DFT results

compound, space group, system, theory, remark, result
orthorhombic NaAgCl₂, Pmmn, 2:2 superlattice, DFT-PBEsol, -, shear modulus (Hill average) 11.38 GPa; Young's modulus (Hill average) 30.96 GPa; Poisson's ratio (Hill average) 0.360; longitudinal speed of sound in a polycrystal 3.614 km/s; transverse speed of sound in a polycrystal 1.690 km/s; elastic Debye temperature 205.2 K
Ru4Ir2CoNi, P4/mmm, 1 + 1 superlattice, MACE-MPA-0 (machine-learned potential), -, shear modulus (Hill average) 179.7 GPa; Young's modulus (Hill average) 452.8 GPa
rhombohedral CoPd₂Ni₂, R3m, -, PET-OMat-S (machine-learned potential), -, shear modulus (Hill average) 76.21 GPa; Young's modulus (Hill average) 200.5 GPa; elastic constant C11 301.7 GPa; elastic constant C12 132.3 GPa; elastic constant C13 108.9 GPa; elastic constant C33 325.5 GPa
tetragonal In₂GaAlSb₂As₂, P-4m2, 4:4 superlattice, PET-MAD-S 1.6 (machine-learned potential), -, shear modulus (Hill average) 27.39 GPa; Young's modulus (Hill average) 70.04 GPa; elastic constant C11 94.96 GPa; elastic constant C12 23.22 GPa; elastic constant C13 39.88 GPa; elastic constant C33 78.13 GPa
trigonal Pb₂CSn, P3m1, -, PET-OMAD-S (machine-learned potential), -, shear modulus (Hill average) 8.22 GPa; Young's modulus (Hill average) 23.27 GPa; elastic constant C11 69.02 GPa; elastic constant C12 30.47 GPa; elastic constant C13 33.86 GPa; elastic constant C33 81.27 GPa
monoclinic CdHg₂Zn₃S₆, Cm, -, Stillinger-Weber (force field), -, shear modulus (Hill average) 31.34 GPa; Young's modulus (Hill average) 83.62 GPa; highest zone-centre vibration of the computed cell 449.3 cm⁻¹; Poisson's ratio (Hill average) 0.334; longitudinal speed of sound in a polycrystal 4.737 km/s; transverse speed of sound in a polycrystal 2.365 km/s
monoclinic YScAlN₃, P2/m, 1:1 superlattice, PET-OMAD-S (machine-learned potential), -, shear modulus (Hill average) 130.6 GPa; Young's modulus (Hill average) 318.6 GPa
monoclinic Al₃Ga₃Sb₂As₄, Pc, 2:2 superlattice, PET-OMAD-S (machine-learned potential), -, shear modulus (Hill average) 32.79 GPa; Young's modulus (Hill average) 82.86 GPa
orthorhombic Sr₂BiTaO₆, Amm2, -, MACE-MPA-0 (machine-learned potential), -, shear modulus (Hill average) 10.87 GPa; Young's modulus (Hill average) 29.96 GPa; highest zone-centre vibration of the computed cell 826.6 cm⁻¹; Poisson's ratio (Hill average) 0.378; longitudinal speed of sound in a polycrystal 3.504 km/s; transverse speed of sound in a polycrystal 1.552 km/s
tetragonal BaSrNbTiO₆, P4mm, 1:1 superlattice, SevenNet-0 (machine-learned potential), -, shear modulus (Hill average) 77.85 GPa; Young's modulus (Hill average) 200.8 GPa; highest zone-centre vibration of the computed cell 539.9 cm⁻¹
orthorhombic IrCoSi₂, Pmc2₁, -, MACE-MPA-0 (machine-learned potential), -, shear modulus (Hill average) 86.06 GPa; Young's modulus (Hill average) 223.8 GPa; highest zone-centre vibration of the computed cell 412.3 cm⁻¹
rhombohedral CoRuO₃, R3c, -, PET-OMat-S (machine-learned potential), not the ground state, shear modulus (Hill average) 55.71 GPa; Young's modulus (Hill average) 151.5 GPa; elastic constant C11 261.4 GPa; elastic constant C12 140.1 GPa; elastic constant C13 147.7 GPa; elastic constant C33 227.7 GPa
orthorhombic Y₂Ir₂MgAl, Pmma, 1:1 superlattice, SevenNet-0 (machine-learned potential), -, shear modulus (Hill average) 24.28 GPa; Young's modulus (Hill average) 67.85 GPa
trigonal CoPt₂Cu₃, P3m1, -, EAM (force field), -, shear modulus (Hill average) 45.71 GPa; Young's modulus (Hill average) 124.9 GPa; elastic constant C11 248.8 GPa; elastic constant C12 135.4 GPa; elastic constant C13 100.1 GPa; elastic constant C33 233.9 GPa
monoclinic Ga₃AlN₂Sb₂, Cm, -, MACE-MPA-0 (machine-learned potential), -, shear modulus (Hill average) 16.61 GPa; Young's modulus (Hill average) 44.67 GPa; highest zone-centre vibration of the computed cell 698.1 cm⁻¹; Poisson's ratio (Hill average) 0.345; longitudinal speed of sound in a polycrystal 3.578 km/s; transverse speed of sound in a polycrystal 1.741 km/s
orthorhombic Sc₂TaNbO₈, Cmmm, 1:1 superlattice, MACE-MPA-0 (machine-learned potential), -, shear modulus (Hill average) 86.02 GPa; Young's modulus (Hill average) 222.6 GPa; Poisson's ratio (Hill average) 0.294; longitudinal speed of sound in a polycrystal 7.276 km/s; transverse speed of sound in a polycrystal 3.933 km/s; elastic Debye temperature 567.1 K
orthorhombic K₂La₂BiSb, Imm2, 1:1 superlattice, MACE-MPA-0 (machine-learned potential), -, shear modulus (Hill average) 13.81 GPa; Young's modulus (Hill average) 36.11 GPa; highest zone-centre vibration of the computed cell 157.3 cm⁻¹
monoclinic Ag₅CuInSn, Pm, 2:2 superlattice, PET-MAD-S 1.6 (machine-learned potential), -, shear modulus (Hill average) 24.13 GPa; Young's modulus (Hill average) 65.94 GPa
tetragonal Cd₄S₂TeSe, P-4m2, 1:1 superlattice, Stillinger-Weber (force field), -, shear modulus (Hill average) 30.52 GPa; Young's modulus (Hill average) 76.85 GPa; elastic constant C11 91.83 GPa; elastic constant C12 27.67 GPa; elastic constant C13 37.74 GPa; elastic constant C33 88.56 GPa
orthorhombic ZrTiMo₂N₄, Pmm2, 1:1 superlattice, PET-MAD-S 1.6 (machine-learned potential), -, shear modulus (Hill average) 159.1 GPa; Young's modulus (Hill average) 392.2 GPa
orthorhombic ordered Si₀.₅Ge₀.₅, Pmma, 4:4 superlattice, SevenNet-0 (machine-learned potential), -, shear modulus (Hill average) 27.75 GPa; Young's modulus (Hill average) 73.24 GPa
CdHgZn2Te4, P3m1, 1 + 1 superlattice, Stillinger-Weber (force field), -, shear modulus (Hill average) 18.69 GPa; Young's modulus (Hill average) 49.67 GPa; elastic constant C11 80.58 GPa; elastic constant C12 37.86 GPa; elastic constant C13 31.89 GPa; elastic constant C33 71.54 GPa
tetragonal Hf₄CN, I-4m2, -, PET-OMAD-S (machine-learned potential), -, shear modulus (Hill average) 89.44 GPa; Young's modulus (Hill average) 226.8 GPa; elastic constant C11 335.5 GPa; elastic constant C12 97.00 GPa; elastic constant C13 90.19 GPa; elastic constant C33 254.7 GPa
tetragonal CrFe, P4/nmm, 2:2 superlattice, SevenNet-0 (machine-learned potential), not the ground state, shear modulus (Hill average) 72.68 GPa; Young's modulus (Hill average) 198.2 GPa; Poisson's ratio (Hill average) 0.363; longitudinal speed of sound in a polycrystal 6.645 km/s; transverse speed of sound in a polycrystal 3.078 km/s; elastic Debye temperature 455.0 K
hexagonal Mn₃Fe₃Sn₂, P-6m2, -, MACE-MPA-0 (machine-learned potential), -, shear modulus (Hill average) 43.75 GPa; Young's modulus (Hill average) 109.4 GPa; elastic constant C11 149.7 GPa; elastic constant C12 63.61 GPa; elastic constant C13 28.95 GPa; elastic constant C33 125.3 GPa
tetragonal Hf₂GeSiS₂, P-4m2, -, PET-OMat-S (machine-learned potential), -, shear modulus (Hill average) 84.29 GPa; Young's modulus (Hill average) 207.5 GPa; elastic constant C11 241.4 GPa; elastic constant C12 74.04 GPa; elastic constant C13 76.44 GPa; elastic constant C33 220.5 GPa
hexagonal Mg₂AuAgZnCd, P-6m2, 1:1 superlattice, MACE-MPA-0 (machine-learned potential), -, shear modulus (Hill average) 18.38 GPa; Young's modulus (Hill average) 50.41 GPa; elastic constant C11 113.7 GPa; elastic constant C12 76.07 GPa; elastic constant C13 33.43 GPa; elastic constant C33 92.50 GPa
tetragonal NiVPt, P4/mmm, 2:2 superlattice, MACE-MPA-0 (machine-learned potential), -, shear modulus (Hill average) 21.42 GPa; Young's modulus (Hill average) 61.30 GPa; Poisson's ratio (Hill average) 0.431; longitudinal speed of sound in a polycrystal 3.986 km/s; transverse speed of sound in a polycrystal 1.389 km/s; elastic Debye temperature 189.8 K
orthorhombic Sr₆SnGeO₂, Pmma, 2:2 superlattice, MACE-MPA-0+D3(BJ) (machine-learned potential), -, shear modulus (Hill average) 40.52 GPa; Young's modulus (Hill average) 96.01 GPa; Poisson's ratio (Hill average) 0.185; longitudinal speed of sound in a polycrystal 4.650 km/s; transverse speed of sound in a polycrystal 2.892 km/s; elastic Debye temperature 321.7 K
trigonal Al₂Ga₂SbAs₃, P3m1, 2:2 superlattice, DFT-PBEsol, -, shear modulus (Hill average) 35.01 GPa; Young's modulus (Hill average) 89.05 GPa; elastic constant C11 115.5 GPa; elastic constant C12 46.69 GPa; elastic constant C13 31.29 GPa; elastic constant C33 136.0 GPa
tetragonal In₄P₂SbAs, P-4m2, 1:1 superlattice, DFT-PBE, doubtful, shear modulus (Hill average) 22.11 GPa; Young's modulus (Hill average) 57.72 GPa; elastic constant C11 76.55 GPa; elastic constant C12 33.69 GPa; elastic constant C13 37.79 GPa; elastic constant C33 72.50 GPa
trigonal Cd₂MnNiS₄, P3m1, 1:1 superlattice, SevenNet-0 (machine-learned potential), -, shear modulus (Hill average) 13.03 GPa; Young's modulus (Hill average) 36.02 GPa; elastic constant C11 67.54 GPa; elastic constant C12 42.01 GPa; elastic constant C13 36.27 GPa; elastic constant C33 97.20 GPa